rev-vdW-DF2 gives the band of the rock of CH2 bonded to two C (the higher in wavenumber of 2 such; one mode per cell) at the reacting site after the step Ru(chd)(CO)3 → Ru(chd)(CO)2* + CO (chd = 1,3-cyclohexadiene) on β-Si3N4(0001) surface terminated with 6.0 NH2 and 6.0 NH per nm² (simulation cell of 1.5 nm²) (remark: not checked against measurements; the product may have lower forms) an infrared intensity (per cell, field normal to the surface) of 0.0 km/mol.

rev-vdW-DF2 predicts that the band of the bend of OH bonded to La and Si (mixed with the Si-O stretch of OH bonded to La and Si; the 3rd highest in wavenumber of 3 such; one mode per cell) at the reacting site before the step La-O-H* + Hf(NMe2)4 → La-O-Hf(NMe2)3* + HNMe2 (earlier: LaCp3 binds at O-H and loses Cp as CpH, then H2O replaces the grafted group's Cp with OH, releasing CpH (twice)) on α-cristobalite SiO2(101) surface with 4.9 single silanol groups per nm² (simulation cell of 1.6 nm²) (remark: not checked against measurements; other bonds also changed, which the equation doesn't show) has an infrared intensity (per cell, field normal to the surface) of 0.3 km/mol.

rev-vdW-DF2 gives the band of the skeletal bend at CH bonded to two C and N (mixed with the rock of CH3 bonded to C; Ru-N stretch of N bonded to two C and Ru; the highest in wavenumber of 3 such; one mode per cell) at the reacting site after the step SiH3(NiPr2) → SiH3* + NiPr2* on clean Ru(0001) surface (simulation cell of 1.0 nm²) (remark: not checked against measurements; the product may have lower forms) an infrared intensity (per cell, field normal to the surface) of 0.5 km/mol.

r2SCAN+rVV10 gives the band of the O-H stretch of hydrogen-bonded OH bonded to two Hf (one mode per cell) at the reacting site before the step N-H* + SiMe3(NMe2) → N-SiMe3* + HNMe2 on aminated monoclinic-phase HfO2(001) surface with 3.8 nm⁻² bridging NH2 plus 3.8 nm⁻² bridging OH (simulation cell of 1.1 nm²) (remark: not checked against measurements) an infrared intensity (per cell, field normal to the surface) of 1.5 km/mol.

r2SCAN+rVV10 predicts that the band of the rock of CH3 bonded to N (mixed with the antisymmetric deformation of CH3 bonded to N; the highest in wavenumber of 3 such; one mode per cell) at the reacting site after the step SiMe3(NMe2) → SiMe3* + NMe2* on bare Si(100), with buckled dimers (p(2×2)) (1.2 nm² cell) (remark: not checked against measurements; the product may have lower forms) has an infrared intensity (per cell, field normal to the surface) of 8.0 km/mol.

r2SCAN+rVV10 gives the band of the antisymmetric Ti-N stretch of N bonded to Mo and five Ti (mixed with the N-Mo stretch of Mo bonded to Cl, N and two O; the higher in wavenumber of 2 such; one mode per cell) at the reacting site after the step MoO2Cl2 → MoO2Cl* + Cl* on bare (100) facet of TiN (simulation cell of 1.2 nm²) (remark: not checked against measurements; the product may have lower forms) an infrared intensity (per cell, field normal to the surface) of 0.0 km/mol.

PBEsol gives the band of the bend of OH bonded to two Al (the 3rd highest in wavenumber of 4 such; one mode per cell) at the reacting site after the step O-H* + Si(nPr)Cl3 → O-Si(nPr)Cl2* + HCl on hydroxylated (0001) surface of α-Al2O3 at a bridging OH coverage of 15.3 nm⁻² (simulation cell of 1.4 nm²) (remark: not checked against measurements; the product may have lower forms) an infrared intensity (per cell, field normal to the surface) of 1.6 km/mol.

PBEsol predicts that the band of the skeletal bend at CH bonded to two C and Ir (mixed with the skeletal bend at Ir bonded to two C and 9 Ir; bend of CH bonded to two C and Ir; the highest in wavenumber of 4 such; 2 modes per cell) at the reacting site after the step RuCp2 → Ru(C5H5)* + C5H5* on iridium(111) carrying a quarter monolayer of oxygen in fcc hollows, (2×2) (simulation cell of 1.0 nm²) (remark: not checked against measurements; the product may have lower forms) has an infrared intensity (per cell, field normal to the surface) of 0.4 km/mol.

r2SCAN+rVV10 gives the band of the bend of CH bonded to two C and Rh (the 5th highest in wavenumber of 6 such; 2 modes per cell) at the reacting site after the step RuCp2 → Ru(C5H5)* + C5H5* on clean Rh(111) surface (simulation cell of 1.0 nm²) (remark: not checked against measurements; the product may have lower forms) an infrared intensity (per cell, field normal to the surface) of 0.1 km/mol.

rev-vdW-DF2 gives the band of the C-H stretch of CH2 bonded to C and two Mo (the higher in wavenumber of 2 such; one mode per cell) at the reacting site after the step Et* → CH2=CH2* + H* (earlier: Et is adsorbed alone) on bare Mo(110) (1.1 nm² cell) (remark: not checked against measurements; the product may have lower forms) an infrared intensity (per cell, field normal to the surface) of 1.2 km/mol.

rev-vdW-DF2 gives the band of the rock of CH3 bonded to N (the 2nd highest in wavenumber of 3 such; 4 modes per cell) at the reacting site after the step Hf(NMe2)4 → Hf(NMe2)3* + NMe2* on clean Al(111) surface (simulation cell of 1.1 nm²) (remark: not checked against measurements; the product may have lower forms) an infrared intensity (per cell, field normal to the surface) of 4.9 km/mol.

r2SCAN+rVV10 predicts that the band of the Mo-O stretch of O bonded to Mo and Sn (one mode per cell) at the reacting site after the step MoO2Cl2 → MoO2Cl* + Cl* on bare SnO2(110) in the rutile structure (simulation cell of 1.3 nm²) (remark: not checked against measurements; the product may have lower forms) has an infrared intensity (per cell, field normal to the surface) of 21 km/mol.

r2SCAN+rVV10 predicts that the band of the bend of OH bonded to Ga and In (mixed with the bend of OH bonded to two Zn; the 3rd highest in wavenumber of 4 such; one mode per cell) at the reacting site before the step O-H* + O-WF5* → (O)2WF4* + HF (earlier: WF6 binds at O-H and loses F as HF) on amorphous InGaZnO4 with 6.9 OH/nm² (simulation cell of 1.2 nm²) (remark: not checked against measurements; one small patch, and a learned potential made the glass) has an infrared intensity (per cell, field normal to the surface) of 0.6 km/mol.